{"compound": "hexagonal intermetallic PdZn2Al", "space_group": "P6_3/mmc", "method": "r2SCAN meta-GGA", "field gradient Vzz (Pd) [×10²¹ V/m²]": -4.33, "field gradient's asymmetry (Pd)": 0.00, "quadrupole coupling size (Pd) [MHz]": 69.1, "highest NQR line (Pd) [MHz]": 20.7, "field gradient Vzz (Zn) [×10²¹ V/m²]": -2.77, "field gradient's asymmetry (Zn)": 0.00}
{"compound": "CuP2", "space_group": "Pna21", "method": "r2SCAN meta-GGA", "interband ε2 (0.5 eV)": 42, "interband ε2 (0.75 eV)": 25, "interband ε2 (1 eV)": 20, "interband ε2 (1.25 eV)": 17, "interband ε2 (1.5 eV)": 13, "interband ε2 (2 eV)": 9.5}